With r2SCAN on HSE06 geometries, we obtain for the point defect Ru_Ga in wurtzite GaN (charge -1, spin 2, about Cs symmetry, nucleus: Ga with 4 N at 1.91 to 1.96 Å, 3.22 Å from the atom with the most spin, mean of 4 alike) (remark: the ground state is unsure) a C_Q(⁶⁹Ga) of -10.4 MHz and a local spin population from Voronoi analysis of 0.017 electrons.